Computed values

underdense amorphous InGaZnO4 of density 4.75 g/cm³, O atom (bonded to 2 Ga and 1 Zn; 2.77 Å from the defect) at an O vacancy holding one H (charge -1; as H on metal; the missing O was bonded to 1 Ga and 3 Zn; nearest metals Ga at 1.7 Å, Zn at 1.8 Å, Zn at 2.1 Å, Ga at 3.7 Å and In at 3.7 Å) / r2SCAN (remark: such values missed their lab check; a learned potential made the glass; it may ionize in a larger cell; metals trap two of the electrons, and in HSE06 such forms are almost never as stable as charge +1) / C_Q(¹⁷O): -4.92 MHz / asymmetry η_Q of the quadrupole coupling tensor: 0.56
MoHCp(CO)3 adsorbed on Mo(110) / r2SCAN+rVV10//rev-vdW-DF2 (remark: the same calculation in rev-vdW-DF2 missed its lab check; some starts fell apart, so it may be short-lived) / ΔE_ads (negative for stable adsorption): -5.98 eV / ΔE_form (ref. Mo(s), CH4(g), H2O(g), H2(g)): 6.92 eV
α-quartz SiO2(0001) with 9.7 geminal silanols per nm², after adsorbing 2.8 HF per nm², 1.44 nm² cell / r2SCAN+rVV10 / average Bader charge on added F atoms coordinated to 1 Si: -0.87 e / average F–Si bond length of added F bonded to 1 Si: 1.580 Å
MoOCl4/(2×2)-O/Ru(0001) with a quarter monolayer of hcp-site O, adsorbed as the whole molecule, 0.99 per square nanometre / r2SCAN+rVV10 (remark: at best metastable, as a reacted form is lower in r2SCAN+rVV10) / deformation energy of the surface: 0.33 eV / deformation energy of the adsorbate: 2.58 eV / ΔE_int of the deformed adsorbate and slab: -6.43 eV / non-local dispersion part of the adsorption energy: -0.85 eV / ΔZPE_ads: 0.01 eV / highest normal-mode wavenumber of the adsorbate in the harmonic approximation: 778 cm⁻¹
a free-standing (111) film of 5 cation layers cut from rhombohedral (R3) HfO2, indexed on a 5.1 × 5.1 × 5.1 Å cell, 1×2 cell, with 1 × (O²⁻ added on the positive face and O²⁻ taken off on the negative face) per 88 Å² cell, faces named by its polarization as cut / one-shot HSE06 on r2SCAN+rVV10 orbitals and geometries (remark: not checked against measurements) / energy of the parent bulk crystal relative to the bulk monoclinic (P21/c) phase: 211.0 meV per cation